Calculations on RbK2Ag3C6 in C2/m with TM yield an excess enthalpy over a mechanical mixture of P4/mmm KAgC2 and P4/mmm RbAgC2 of 3.356 meV/atom.